formula, symmetry, case, method, remark, result
"BCl3 on dried a-SiO2, free OH density 1.4 × 10¹⁴ cm⁻², with strained, exposed Si", -, "coverage 0.69 per nm², intact", r2SCAN+rVV10 in VASP, "this method missed its lab check; one small patch, and a learned potential made the glass; the surface is metastable, as it has a lower form; at best metastable, as a reacted form is lower in r2SCAN+rVV10", adsorption energy E_ads (negative = exothermic) -0.53 eV
tetragonal (P42/nmc) ZrO2 with Sc on 3.12% of the cation sites and Nb on 3.12% of the cation sites, -, "stress-free, one quasi-random Zr30ScNbO64 cell", r²SCAN, not checked against measurements, computed band gap E_g (counting any defect levels) 3.87 eV
InGaZnO4, "P2/m, No. 10", "N_O defect, with its cations ordered, on the O site with 3 In + 1 Zn neighbours at a mean 2.12 Å, net spin 1 μB at charge +4 and 2 μB at charge +3, in a metastable form at charge +3", HISS, it has rearranged away from the named sites; one charge is never the lowest (negative U); an unsure charge correction; such values missed their lab check, vertical photoionisation energy for electron release from charge state +3 2.11 eV; vertical photoluminescence energy for hole capture at charge +3 1.93 eV
H2S on clean Ru(10-10), -, "coverage 1.09 per nm², intact", r2SCAN+rVV10, "at best metastable, as a reacted form is lower in r2SCAN+rVV10", deformation energy of the surface 0.04 eV; adsorbate distortion energy 0.02 eV; ΔE_int of the deformed adsorbate and slab -1.69 eV; nonlocal dispersion contribution to the adsorption energy -0.25 eV; change in zero-point energy upon adsorption 0.09 eV; maximum harmonic frequency of the adsorbate 2485 cm⁻¹